Relaxed structures from a DFT study of interstitial H at the P core of the 30° Shockley partial in GaP (F-43m)

They can include metastable forms and reference structures, such as a clean host or a free molecule. Learned potentials proposed many of the starting structures, and made any amorphous part.

The defect in the dipole's cell (Ga288HP288, net moment 1 μB), relaxed in r2SCAN:
577
Lattice="20.6184 -18.908 0.9328 19.5518 18.908 -0.8187 0 0 15.4207" pbc="T T T"
P 12.013 9.038 -0.345
Ga 27.623 9.832 -0.271
P 16.533 5.893 -0.177
Ga 25.436 6.679 -0.188
P 18.739 9.032 -0.157
P 25.412 9.032 -0.196
Ga 14.257 9.819 -0.228
P 14.281 12.188 -0.204
P 21.072 2.742 -0.064
Ga 16.598 3.535 -0.114
Ga 23.283 3.534 -0.084
P 23.222 5.89 -0.141
Ga 18.763 6.673 -0.143
Ga 20.966 9.816 -0.149
P 20.969 12.175 -0.117
Ga 16.524 12.967 -0.13
Ga 23.192 12.961 -0.141
P 23.211 15.319 -0.07
Ga 14.636 0.39 0.048
P 16.581 15.33 -0.05
Ga 18.823 16.131 -0.02
P 12.482 -0.451 0.116
Ga 21.192 0.385 0.051
Ga 25.821 -2.753 0.24
Ga 12.501 -2.817 0.272
P 28.166 -6.675 0.391
P 30.424 -3.458 0.4
Ga 10.323 -6.065 0.459
Ga 30.405 -5.85 0.484
P 10.353 -3.752 0.46
P 8.073 -6.738 0.575
Ga 5.868 -2.791 0.693
Ga 32.693 -2.707 0.82
P 5.903 -0.415 0.831
Ga 3.753 0.422 0.933
P 39.6 -0.407 1.056
Ga 37.405 0.4 1.108
P 32.857 -0.356 1.211
P 4.056 2.772 1.155
Ga 6.333 3.534 1.223
P 6.383 5.901 1.318
Ga 33.163 3.612 1.444
P 33.202 5.955 1.484
Ga 8.639 6.657 1.492
P 9.215 -0.609 1.605
P 10.986 2.693 1.609
P 30.953 2.887 1.615
Ga 28.756 6.735 1.618
P 28.746 9.077 1.636
Ga 10.893 9.851 1.557
Ga 13.214 3.523 1.725
P 13.162 5.888 1.654
P 26.558 5.905 1.73
Ga 15.399 6.674 1.735
P 15.385 9.038 1.713
Ga 24.301 9.817 1.741
P 17.729 2.746 1.838
P 24.403 2.747 1.847
Ga 26.606 3.547 1.791
P 19.886 5.889 1.793
Ga 22.107 6.674 1.787
P 22.081 9.031 1.775
Ga 17.62 9.819 1.767
P 17.635 12.182 1.799
P 24.298 12.172 1.769
Ga 19.867 12.969 1.82
P 28.887 -0.394 1.904
Ga 19.949 3.531 1.852
P 19.912 15.33 1.897
Ga 22.141 16.131 1.883
P 15.677 -0.403 2.022
P 22.324 -0.404 1.985
Ga 11.314 0.366 1.961
Ga 17.878 0.391 1.988
Ga 24.529 0.39 1.954
P 18 -16.141 2.116
Ga 20.227 -15.342 2.088
P 20.235 -3.545 2.113
Ga 15.785 -2.761 2.13
Ga 22.456 -2.762 2.116
P 20.292 -12.982 2.164
Ga 15.867 -12.178 2.223
Ga 22.525 -12.195 2.176
P 15.87 -9.825 2.249
P 22.548 -9.833 2.203
Ga 24.784 -9.053 2.248
Ga 18.091 -9.042 2.205
P 18.07 -6.686 2.192
P 24.776 -6.69 2.222
Ga 20.291 -5.903 2.175
P 13.585 -3.569 2.214
P 26.971 -3.54 2.205
Ga 29.2 -2.718 2.249
Ga 30.938 0.629 2.239
Ga 13.62 -5.924 2.26
Ga 27.012 -5.904 2.292
Ga 9.201 -2.896 2.31
P 29.278 -9.868 2.388
Ga 11.425 -9.079 2.373
P 11.415 -6.738 2.4
P 31.532 -6.672 2.444
Ga 6.963 -5.955 2.518
Ga 33.784 -5.917 2.647
P 6.978 -3.607 2.567
Ga 7.209 0.378 2.641
P 33.836 -3.551 2.728
Ga 36.102 -2.78 2.822
P 2.703 -0.407 2.853
Ga 0.514 0.404 2.905
P 36.328 -0.42 3.025
Ga 34.142 0.366 3.112
P 7.504 2.704 3.134
P 34.247 2.754 3.322
P 9.773 5.839 3.447
Ga 32.097 6.736 3.43
Ga 9.788 3.447 3.469
P 29.86 6.024 3.545
P 12.016 9.041 3.51
Ga 29.883 3.703 3.554
Ga 12.013 6.659 3.557
Ga 14.258 9.823 3.629
Ga 27.633 9.843 3.583
P 14.358 2.742 3.694
P 27.728 2.76 3.707
Ga 16.588 3.53 3.744
P 16.53 5.891 3.678
P 23.23 5.893 3.714
Ga 18.761 6.674 3.712
Ga 25.444 6.689 3.664
P 18.742 9.035 3.697
P 25.418 9.044 3.659
Ga 20.97 9.821 3.706
P 14.279 12.193 3.654
P 20.981 12.183 3.736
Ga 16.523 12.968 3.731
Ga 23.207 12.974 3.713
Ga 27.801 0.379 3.847
P 21.075 2.745 3.791
Ga 23.286 3.534 3.77
P 16.577 15.331 3.817
P 23.254 15.335 3.777
Ga 18.82 16.13 3.841
P 19.003 -0.4 3.921
P 25.61 -0.406 3.916
Ga 14.501 0.389 3.911
Ga 21.21 0.388 3.904
P 21.326 -16.138 4.005
Ga 23.571 -15.342 4.022
Ga 19.111 -2.757 4.031
P 12.286 -0.418 3.968
Ga 16.903 -15.344 4.063
P 16.963 -12.982 4.133
P 23.639 -12.98 4.103
Ga 19.186 -12.193 4.101
P 19.201 -9.832 4.129
Ga 21.429 -9.048 4.128
P 21.413 -6.688 4.111
Ga 16.952 -5.902 4.12
Ga 23.643 -5.909 4.136
P 16.899 -3.545 4.063
P 23.589 -3.55 4.065
Ga 12.44 -2.773 4.12
Ga 25.815 -2.758 4.099
Ga 25.885 -12.204 4.169
P 25.915 -9.835 4.186
Ga 14.759 -9.042 4.187
P 14.737 -6.691 4.181
P 28.171 -6.671 4.243
P 30.439 -3.449 4.244
P 12.545 -9.833 4.279
Ga 28.159 -9.053 4.291
Ga 10.274 -5.904 4.31
Ga 30.411 -5.842 4.335
P 10.235 -3.538 4.309
P 8.069 -6.716 4.432
Ga 5.932 -2.777 4.539
P 6.136 -0.412 4.62
Ga 32.729 -2.741 4.66
Ga 3.917 0.396 4.738
Ga 31.008 0.626 4.73
P 39.583 -0.409 4.933
Ga 37.388 0.399 4.993
P 4.085 2.759 4.997
P 33.055 -0.415 5.057
Ga 6.352 3.521 5.062
P 6.394 5.894 5.159
Ga 33.188 3.619 5.269
P 33.212 5.961 5.331
Ga 8.645 6.655 5.342
P 30.994 2.871 5.428
Ga 10.893 9.853 5.411
P 10.96 2.692 5.469
P 13.157 5.881 5.512
Ga 28.755 6.746 5.495
P 28.743 9.087 5.502
Ga 13.194 3.51 5.587
Ga 26.606 3.551 5.619
P 19.885 5.89 5.647
P 26.558 5.91 5.586
Ga 15.394 6.67 5.59
Ga 22.107 6.675 5.639
P 15.385 9.035 5.567
P 22.081 9.033 5.63
Ga 17.622 9.817 5.622
Ga 24.301 9.82 5.596
P 24.299 12.175 5.628
P 29.073 -0.342 5.748
P 17.725 2.747 5.692
P 24.403 2.749 5.704
Ga 19.945 3.531 5.705
P 17.642 12.18 5.652
Ga 19.875 12.971 5.672
P 19.931 15.332 5.746
Ga 22.164 16.137 5.727
P 15.653 -0.4 5.843
Ga 17.859 0.39 5.821
Ga 24.518 0.391 5.832
Ga 20.228 -15.342 5.945
P 22.316 -0.404 5.854
Ga 11.113 0.351 5.875
P 17.999 -16.141 5.974
P 20.294 -12.981 6.019
Ga 22.527 -12.192 6.032
P 18.068 -6.683 6.049
Ga 20.29 -5.901 6.032
P 13.557 -3.553 6.05
P 20.233 -3.543 5.971
Ga 15.763 -2.757 5.975
Ga 22.454 -2.761 5.974
Ga 15.873 -12.172 6.074
P 15.872 -9.82 6.105
P 22.552 -9.83 6.058
Ga 18.092 -9.039 6.061
Ga 24.789 -9.048 6.102
P 24.786 -6.682 6.076
Ga 13.609 -5.907 6.106
Ga 27.025 -5.891 6.144
P 26.996 -3.522 6.055
Ga 29.231 -2.684 6.091
P 29.28 -9.869 6.241
Ga 11.415 -9.051 6.206
P 11.397 -6.703 6.215
P 31.531 -6.67 6.299
Ga 9.164 -2.771 6.311
Ga 6.962 -5.942 6.382
P 6.973 -3.6 6.447
Ga 33.783 -5.919 6.511
P 33.831 -3.552 6.601
Ga 7.2 0.385 6.615
Ga 36.093 -2.771 6.687
P 2.776 -0.401 6.66
Ga 0.573 0.401 6.729
P 9.252 -0.545 6.872
P 36.277 -0.406 6.916
Ga 34.082 0.432 7.005
P 7.465 2.733 7.005
P 34.243 2.79 7.181
Ga 9.753 3.447 7.317
P 9.768 5.84 7.306
Ga 32.094 6.738 7.273
Ga 29.891 3.602 7.374
P 29.879 5.955 7.392
Ga 12.007 6.658 7.411
P 12.015 9.04 7.364
Ga 27.622 9.847 7.439
P 14.362 2.733 7.549
P 16.53 5.892 7.534
Ga 25.437 6.683 7.517
P 25.413 9.038 7.514
Ga 14.259 9.817 7.483
P 14.287 12.186 7.507
Ga 27.899 0.432 7.641
P 21.07 2.743 7.646
P 27.715 2.779 7.556
Ga 16.584 3.532 7.599
Ga 23.282 3.535 7.622
P 23.223 5.892 7.569
Ga 18.76 6.673 7.567
P 18.74 9.034 7.553
Ga 20.968 9.82 7.561
P 20.976 12.181 7.594
Ga 16.53 12.966 7.581
Ga 23.2 12.972 7.569
P 23.237 15.332 7.641
P 16.593 15.329 7.663
Ga 18.838 16.13 7.69
P 12.381 -0.424 7.799
P 18.972 -0.4 7.771
P 25.69 -0.394 7.753
Ga 14.558 0.376 7.777
Ga 21.182 0.386 7.758
P 21.343 -16.14 7.853
Ga 16.914 -15.338 7.921
Ga 23.586 -15.348 7.864
P 16.883 -3.541 7.912
P 23.602 -3.542 7.917
Ga 19.098 -2.756 7.883
Ga 25.832 -2.751 7.946
P 16.966 -12.977 7.987
P 23.646 -12.985 7.952
Ga 19.191 -12.191 7.955
Ga 25.892 -12.211 8.013
P 19.206 -9.83 7.983
P 25.917 -9.839 8.038
Ga 14.751 -9.039 8.039
Ga 21.433 -9.046 7.982
P 14.723 -6.685 8.031
P 21.419 -6.685 7.964
Ga 16.941 -5.899 7.972
Ga 23.65 -5.904 7.988
Ga 12.448 -2.777 7.989
P 12.53 -9.82 8.122
Ga 28.16 -9.057 8.144
P 28.169 -6.675 8.099
P 30.424 -3.455 8.103
Ga 10.303 -5.979 8.184
Ga 30.407 -5.849 8.192
P 10.283 -3.659 8.176
P 8.07 -6.722 8.289
Ga 5.903 -2.766 8.399
Ga 32.694 -2.737 8.521
P 6.005 -0.394 8.517
Ga 3.832 0.406 8.633
P 39.637 -0.408 8.767
Ga 37.441 0.399 8.821
P 32.907 -0.377 8.905
P 4.065 2.767 8.863
Ga 6.331 3.544 8.916
P 6.384 5.908 9.023
Ga 33.194 3.624 9.139
P 33.207 5.964 9.182
Ga 8.641 6.653 9.199
P 10.959 2.69 9.317
P 30.973 2.914 9.334
Ga 28.756 6.738 9.323
P 28.744 9.079 9.345
Ga 10.894 9.848 9.267
Ga 13.195 3.51 9.435
P 13.155 5.879 9.365
P 26.558 5.909 9.438
Ga 15.393 6.668 9.446
P 15.383 9.034 9.425
P 17.722 2.745 9.548
Ga 26.602 3.552 9.488
P 19.882 5.888 9.503
Ga 22.103 6.672 9.496
P 22.077 9.029 9.485
Ga 17.619 9.817 9.478
Ga 24.297 9.813 9.451
P 17.638 12.18 9.511
P 24.291 12.166 9.483
Ga 19.87 12.969 9.53
P 24.402 2.748 9.554
Ga 19.942 3.53 9.56
P 19.922 15.331 9.61
Ga 22.153 16.134 9.591
P 15.657 -0.403 9.731
P 22.329 -0.404 9.687
P 28.921 -0.395 9.658
Ga 11.238 0.361 9.688
Ga 17.86 0.389 9.694
Ga 24.536 0.392 9.656
Ga 30.978 0.638 9.747
P 18.015 -16.141 9.825
Ga 20.241 -15.343 9.795
P 20.236 -3.543 9.817
Ga 15.768 -2.759 9.839
Ga 22.458 -2.761 9.822
P 20.299 -12.982 9.872
Ga 15.874 -12.173 9.927
Ga 22.533 -12.197 9.883
P 22.552 -9.834 9.912
Ga 18.093 -9.04 9.912
P 18.069 -6.683 9.896
P 24.781 -6.689 9.931
Ga 20.292 -5.901 9.882
P 13.562 -3.556 9.918
P 26.981 -3.536 9.915
P 15.871 -9.821 9.953
Ga 24.789 -9.054 9.955
Ga 13.61 -5.911 9.97
Ga 27.018 -5.904 10.001
Ga 29.219 -2.738 9.97
P 29.279 -9.87 10.099
Ga 11.42 -9.066 10.076
P 11.405 -6.723 10.105
Ga 9.182 -2.922 10.125
P 31.533 -6.675 10.154
Ga 6.953 -5.962 10.233
P 6.959 -3.619 10.294
Ga 33.786 -5.926 10.357
P 33.838 -3.558 10.436
P 9.207 -0.591 10.363
Ga 36.105 -2.784 10.53
Ga 7.102 0.411 10.456
P 2.741 -0.404 10.559
Ga 0.543 0.401 10.615
P 36.328 -0.42 10.73
Ga 34.154 0.394 10.805
P 7.459 2.734 10.857
P 34.26 2.768 11.027
Ga 32.101 6.729 11.131
Ga 9.758 3.431 11.175
P 9.766 5.827 11.164
P 12.012 9.034 11.221
Ga 29.858 3.705 11.26
P 29.86 6.022 11.251
Ga 12.006 6.651 11.267
Ga 14.254 9.818 11.34
Ga 27.631 9.833 11.293
P 14.354 2.731 11.405
P 27.711 2.771 11.417
P 16.527 5.887 11.389
P 23.226 5.891 11.422
Ga 18.757 6.67 11.423
Ga 25.44 6.686 11.372
P 18.738 9.031 11.408
P 25.415 9.039 11.368
Ga 20.966 9.817 11.417
P 14.277 12.19 11.366
P 20.976 12.178 11.449
Ga 16.521 12.966 11.44
Ga 23.201 12.968 11.425
P 21.073 2.744 11.497
Ga 16.583 3.526 11.455
Ga 23.282 3.534 11.476
P 16.574 15.33 11.526
P 23.242 15.33 11.498
Ga 18.817 16.129 11.548
P 19.008 -0.402 11.617
P 25.61 -0.407 11.623
Ga 14.52 0.378 11.647
Ga 21.21 0.387 11.603
Ga 27.787 0.403 11.566
P 21.333 -16.139 11.718
Ga 23.575 -15.344 11.728
Ga 19.113 -2.759 11.735
P 12.31 -0.418 11.727
Ga 16.923 -15.339 11.77
P 16.966 -12.979 11.84
P 23.641 -12.982 11.813
Ga 19.191 -12.192 11.807
P 19.202 -9.831 11.836
Ga 21.431 -9.048 11.836
P 21.414 -6.688 11.818
Ga 16.955 -5.905 11.825
Ga 23.644 -5.91 11.844
P 16.902 -3.55 11.762
P 23.591 -3.549 11.773
Ga 25.819 -2.761 11.809
H 9.424 -0.568 11.773
Ga 25.885 -12.203 11.876
P 25.914 -9.835 11.897
Ga 14.761 -9.047 11.892
P 14.74 -6.696 11.881
Ga 12.452 -2.775 11.85
P 12.547 -9.842 11.974
Ga 28.159 -9.057 12.001
P 28.168 -6.675 11.955
Ga 30.411 -5.861 12.049
P 30.434 -3.468 11.963
P 8.068 -6.728 12.144
Ga 10.289 -5.955 12.055
P 10.262 -3.603 12.084
Ga 5.917 -2.788 12.26
Ga 32.716 -2.762 12.361
P 6.069 -0.416 12.409
Ga 3.868 0.401 12.498
P 39.576 -0.408 12.632
Ga 30.963 0.636 12.636
P 33.015 -0.412 12.718
Ga 37.379 0.401 12.699
P 4.069 2.764 12.719
Ga 6.33 3.542 12.78
P 6.385 5.906 12.879
Ga 33.199 3.619 12.978
P 33.208 5.959 13.04
P 30.982 2.898 13.137
Ga 8.64 6.654 13.054
Ga 10.893 9.848 13.123
P 10.939 2.659 13.197
P 13.147 5.866 13.223
Ga 28.75 6.739 13.206
P 28.744 9.077 13.209
Ga 13.19 3.493 13.296
Ga 26.59 3.555 13.339
P 26.552 5.91 13.295
Ga 15.388 6.661 13.301
Ga 22.106 6.672 13.35
P 15.38 9.028 13.278
P 22.078 9.028 13.34
Ga 17.617 9.811 13.332
Ga 24.298 9.81 13.306
P 24.29 12.163 13.34
P 17.732 2.745 13.4
P 24.393 2.747 13.411
Ga 19.95 3.531 13.414
P 19.885 5.888 13.357
P 17.635 12.174 13.363
Ga 19.866 12.965 13.383
Ga 22.141 16.132 13.44
P 15.703 -0.41 13.549
P 29.02 -0.365 13.471
Ga 17.895 0.39 13.529
Ga 24.501 0.39 13.536
P 19.914 15.327 13.458
P 22.305 -0.407 13.555
P 17.998 -16.14 13.687
Ga 20.228 -15.341 13.655
P 20.292 -12.98 13.729
Ga 22.526 -12.192 13.74
Ga 20.291 -5.904 13.74
P 20.233 -3.546 13.677
Ga 15.79 -2.768 13.685
Ga 22.453 -2.764 13.681
Ga 11.208 0.345 13.715
Ga 15.874 -12.176 13.783
P 15.871 -9.824 13.812
P 22.55 -9.829 13.768
Ga 18.092 -9.043 13.77
Ga 24.787 -9.05 13.814
P 18.069 -6.686 13.756
P 24.783 -6.684 13.788
Ga 13.627 -5.931 13.816
P 13.591 -3.576 13.754
P 26.99 -3.525 13.77
Ga 29.23 -2.714 13.818
Ga 11.429 -9.099 13.917
P 11.428 -6.764 13.927
Ga 27.022 -5.896 13.857
P 29.278 -9.87 13.954
P 31.529 -6.675 14.014
Ga 6.955 -5.971 14.092
Ga 9.169 -2.909 14.085
Ga 33.778 -5.914 14.22
P 6.951 -3.626 14.169
P 33.819 -3.543 14.312
Ga 36.083 -2.77 14.393
P 2.716 -0.404 14.388
Ga 0.528 0.405 14.445
Ga 7.075 0.4 14.403
P 36.236 -0.4 14.609
Ga 34.03 0.436 14.737
P 7.457 2.733 14.72
P 9.162 -0.606 14.752
P 34.228 2.793 14.898
Ga 9.758 3.45 15.044
P 9.764 5.839 15.019
Ga 32.095 6.721 14.994
Ga 29.873 3.604 15.117
P 29.873 5.954 15.1
Ga 12.007 6.656 15.122
P 14.375 2.736 15.258
P 27.698 2.776 15.264
Ga 27.852 0.428 15.376
P 18.987 -0.402 15.486
P 25.653 -0.398 15.454
P 21.33 -16.138 15.569
Ga 16.904 -15.339 15.632
Ga 23.572 -15.34 15.582
P 16.897 -3.549 15.625
P 23.594 -3.545 15.628
Ga 19.109 -2.759 15.594
P 16.96 -12.979 15.699
P 23.639 -12.979 15.666
Ga 19.186 -12.192 15.666
Ga 25.885 -12.208 15.733
P 19.202 -9.832 15.694
Ga 21.43 -9.048 15.693
P 14.735 -6.697 15.744
P 21.415 -6.687 15.675
Ga 16.95 -5.906 15.685
Ga 23.645 -5.906 15.7
P 12.537 -9.841 15.841
P 25.913 -9.838 15.753
Ga 14.755 -9.051 15.752
Ga 28.157 -9.056 15.856
